Compound	Symmetry	System	Theory	Remark	Result
Nb2Mo2S5Se3	P1	P substituting for Se (site 1 of 3), 1 in 6	r²SCAN	-	N(E) within ~0.4 eV of EF 0.518 states/eV per atom
Ca4In3Mg	R-3m	-	PET-OMat-S (machine-learned potential)	-	enthalpy of formation -0.40 eV/atom
As2CuHf6	P31m	-	PBEsol	-	N(E) within ~0.4 eV of EF 0.687 states/eV per atom
ordered TiSi1.25Ge0.75	Cm	-	PET-OMat-S (machine-learned potential)	-	enthalpy of formation -0.48 eV/atom
AuNi2Sn4	R-3m	Sn_Ni⁰ defect, 28-atom cell, from the pure elements	LDA	doubtful: it includes the strain energy of another functional's geometry	E_f 1.54 eV
In3MgSr(100) surface	I-4m2	7.0 Å film	WC	-	work function Φ 3.37 eV
AgCl7Rb2(010) surface	C2/m	10.3 Å film	r²SCAN	-	theoretical min. direct gap 0.844 eV
Ca2In9La	P4/mmm	Zn_In defect (site 4 of 4), 1 in 18	HSE06	doubtful: it includes the strain energy of another functional's geometry	substitutional energy 0.43 eV